Calculated properties

When a film of KCuO2(110) [Cmcm] on ZrS2(0001) [P-3m1] is calculated with r²SCAN+rVV10 with HSE06 band edges, the valence band offset of the film with respect to the substrate is 0.182 eV and the conduction band offset of the film with respect to the substrate is 1.45 eV.

When a film of SnSe(010) [Cmcm] on LaOS(201) [Cmce] is calculated with r²SCAN+rVV10 with HSE06 band edges, the valence band offset of the film with respect to the substrate is 1.10 eV and the conduction band offset of the film with respect to the substrate is -0.924 eV.

When a film of GaO2H(100) [Pnma] on BaHCl(001) [P4/nmm] is calculated with r²SCAN+rVV10 with HSE06 band edges, the valence band offset of the film with respect to the substrate is -2.26 eV and the conduction band offset of the film with respect to the substrate is -1.17 eV.

We ran r²SCAN+rVV10 with HSE06 band edges on Amm2 BaTiO3(010) on P63/mmc InGaO3(11-20) and found that its valence band offset of the film with respect to the substrate is 0.474 eV and its conduction band offset of the film with respect to the substrate is 0.692 eV.

When a film of SrMoO4(101) [I4_1/a] on InSe(0001) [P6_3/mmc] is calculated with r²SCAN+rVV10 with HSE06 band edges, the valence band offset of the film with respect to the substrate is -1.22 eV and the conduction band offset of the film with respect to the substrate is 2.84 eV.

We ran r²SCAN+rVV10 with HSE06 band edges on a film of PtP2(100) [Pa-3] on SrTiO3(110) [Pm-3m], lattice match 3 and found that its valence band offset of the film with respect to the substrate is 2.47 eV and its conduction band offset of the film with respect to the substrate is 0.888 eV.

We ran r²SCAN+rVV10 with HSE06 band edges on R-3m RbYS2(10-14) on F-43m CdSe(110) and found that its valence band offset of the film with respect to the substrate is -0.0200 eV and its conduction band offset of the film with respect to the substrate is 1.81 eV.

When a film of ScAlN2(110) [Pmc2_1] [wurtzite (10-10)] on BeS(110) [F-43m] is calculated with r²SCAN+rVV10 with HSE06 band edges, the valence band offset of the film with respect to the substrate is -0.218 eV and the conduction band offset of the film with respect to the substrate is -0.0866 eV.

We ran r²SCAN+rVV10 with HSE06 band edges on a film of GaPO4(0001) [P3_121] on WSe2(0001) [P6_3/mmc] and found that its valence band offset of the film with respect to the substrate is -3.19 eV and its conduction band offset of the film with respect to the substrate is 2.11 eV.

We ran r²SCAN+rVV10 with HSE06 band edges on a film of MoO3(100) [Pnma] on CaSe(100) [Fm-3m] and found that its valence band offset of the film with respect to the substrate is -2.28 eV and its conduction band offset of the film with respect to the substrate is -1.92 eV.

We ran r²SCAN+rVV10 with HSE06 band edges on a film of NdSF(001) [P4/nmm] on Si(100) [Fd-3m], lattice match 2 (remark: 4f levels left out) and found that its valence band offset of the film with respect to the substrate is -1.71 eV and its conduction band offset of the film with respect to the substrate is -0.775 eV.

When Fm-3m LiI(100) on Fm-3m PbS(100), fit 2 is calculated with r²SCAN+rVV10 with HSE06 band edges, the valence band offset of the film with respect to the substrate is -1.58 eV and the conduction band offset of the film with respect to the substrate is 2.94 eV.